[ωB97X-D3(BJ)] transition state for the gas-phase ligand-exchange reaction WOCl4 + GeH4 → WH(O)Cl3 + GeH3Cl, along the singlet reaction coordinate: length of the forming Ge–Cl bond = 2.55 Å, MBO(Ge···Cl) for the bond being formed = 0.44